Simulation summary

We ran HISS on Ru₂Rh₃Pt₄(1 0 0) [C2/m] (10.9 Å slab) and found that its theoretical VBM–CBM gap is 0.00 eV.
When Ti4MoNi [P4/mmm] is calculated with WC, the theoretical VBM–CBM gap is 0.00 eV.
We ran HISS on FrLiZnPo₂(1 0 0) [I4̄m2] (9.1 Å slab) and found that its theoretical VBM–CBM gap is 1.79 eV.
When BeHg₄Se₃TeS [C2] is calculated with DFT-r2SCAN (remark: doubtful), the theoretical VBM–CBM gap is 0.00 eV.
When SnSi₆C [Cm] is calculated with DFT-PBEsol, the theoretical VBM–CBM gap is 0.00 eV.
When NaLi₂WO₃F₃ [R3] is calculated with DFT-HSE06, the theoretical VBM–CBM gap is 5.86 eV.
We ran HSE12s on BaSrNCl [R3m] and found that its theoretical VBM–CBM gap is 2.49 eV.
We ran HISS on a (001) film of BaCuSe2 (about 9 Å thick (on the ordered crystal's own axes), with S for the outermost Se) and found that its theoretical VBM–CBM gap is 0.00 eV.
We ran DFT-PBEsol on Ti₂Ru₃Sb₂(112̄0) [R3m] (6.5 Å slab) and found that its theoretical VBM–CBM gap is 0.00 eV.
We ran DFT-r2SCAN on a (11-20) film of AgZnGa (about 9 Å thick, with Au for the outermost Ag) and found that its theoretical VBM–CBM gap is 0.00 eV.
We ran DFT-HSE06 on La₄PSb₃ [Cmmm] and found that its theoretical VBM–CBM gap is 0.00 eV.
We ran TM on platinum monoboride(1 0 0) [I4/mmm] (5.7 Å slab) and found that its theoretical VBM–CBM gap is 0.00 eV.
We ran DFT-HSE06 on MgZr₂Pt(1 1 0) [P4mm] (9.4 Å slab) and found that its theoretical VBM–CBM gap is 0.00 eV.
We ran DFT-PBEsol on TaNb₇(1 0 0) [I4/mmm] (11.6 Å slab) and found that its theoretical VBM–CBM gap is 0.00 eV.
When In₅AsSb₄ [I4̄] is calculated with DFT-PBEsol, the theoretical VBM–CBM gap is 0.00 eV.
We ran DFT-HSE06 on a (100) film of MgHfZn (about 8 Å thick, with Ca for the outermost Mg) and found that its theoretical VBM–CBM gap is 0.00 eV.
We ran B1WC on Al₅GaAsP₅ [R3] and found that its theoretical VBM–CBM gap is 2.59 eV.
We ran DFT-r2SCAN on B₆Sb [R3̄m] and found that its theoretical VBM–CBM gap is 2.29 eV.
When Ca₃Pt₂In₃(101̄0) [P6̄2m] (12.7 Å slab) is calculated with DFT-r2SCAN, the theoretical VBM–CBM gap is 0.00 eV.
We ran DFT-HSE06 on MgAl₂GeO₆(0 1 0) [C2/c] (10.2 Å slab) and found that its theoretical VBM–CBM gap is 3.80 eV.
We ran DFT-PBEsol on Y₅Ag(1 1 0) [P4/mmm] (10.0 Å slab) and found that its theoretical VBM–CBM gap is 0.00 eV.
We ran DFT-PBEsol on U₂TlSe₆(1 0 0) [Immm] (7.8 Å slab) and found that its theoretical VBM–CBM gap is 0.00 eV.
When HfZrMoIr(1 1 0) [F4̄3m] (4.6 Å slab) is calculated with DFT-HSE06, the theoretical VBM–CBM gap is 0.00 eV.
When Ca₃Ag₂ [P4/mbm] is calculated with r2SCAN+SOC, the theoretical VBM–CBM gap is 0.00 eV.